First-principles data

Formula, System, Theory, Remark, Result
free-standing (101) slab of tetragonal (P42/nmc) Hf0.5Zr0.5O2 with 2 cation layers, "alternating Hf/Zr planes, 2 F substituting for each of 4 O per 45 Å² per side, indexed to a 3.6 × 3.6 × 5.2 Å cell", r²SCAN+rVV10, "not checked against measurements; the film left that phase as it relaxed, and what it became depends on the search", mean bond length of F bound to 1 cation (at the face with the lower vacuum level) 1.88 Å; mean Bader charge of F bound to 1 cation (at the face with the lower vacuum level) -0.64 e; mean bond length of fluorine with 2 cation neighbours on the face of lower vacuum level E_vac 2.12 angstrom; average Bader charge Q_B of fluorine with 2 neighbouring cations at the face where the vacuum level is lower -0.74 e; mean bond length of fluorine with 3 cation neighbours on the face of lower vacuum level E_vac 2.27 angstrom; average Bader charge Q_B of fluorine with 3 neighbouring cations at the face where the vacuum level is lower -0.78 e
O vacancy with added 2 H near the interface of SiO2 on Si(001) (model 3), at a depth of 1.8 Å in amorphous SiO2 from interface 1, TASK, one site in one model; a metastable level in HSE06; the passivant doesn't stay bonded at the defect; the same calculation in HSE06 missed its lab check, "ε(+2/+1) − E_VBM, Si 0.27 eV"
"β-Si3N4(0001) (NH2: 6.0/nm², NH: 6.0/nm²)", "reaction N-Ta(NH2)2(NMe2)2* + NH3 → N-Ta(NH2)3(NMe2)* + HNMe2 (co-reactant's ligand exchange; following N-H* + Ta(NMe2)5 → N-Ta(NMe2)4* + HNMe2 and then N-Ta(NMe2)4* + NH3 → N-Ta(NH2)(NMe2)3* + HNMe2 and then N-Ta(NH2)(NMe2)3* + NH3 → N-Ta(NH2)2(NMe2)2* + HNMe2; the grafted Ta is bonded to one NH of the surface), cell area 1.50 nm²", HSE06-D3(BJ)//r²SCAN+rVV10 with a ωB97M-V cluster correction, not checked against measurements; includes a rearrangement after desorption, ΔE_des (gaseous product) -0.09 eV
"amorphous mixed oxide of indium, gallium and zinc in the atomic proportions 5:1:3", "Zn atom (bonded to 4 O; 3.48 Å from the defect) at an O vacancy holding one H (charge -1; as H on metal; the missing O was bonded to 4 In; nearest metals In at 1.8 Å, In at 1.9 Å, In at 2.1 Å, In at 2.8 Å and Ga at 3.7 Å)", HSE06 on r²SCAN geometries, "such values missed their lab check; a learned potential made the glass; it may ionize in a larger cell; metals trap two of the electrons, and in HSE06 such forms are almost never as stable as charge +1; the sign means little, as η is near 1", C_Q (e²qQ/h) of ⁶⁷Zn -24.2 MHz